Calculations on Sr3ScRhO6 (space group R-3c) with r2SCAN meta-GGA yield an isochoric specific heat at 298 K of 0.441 J/(g K).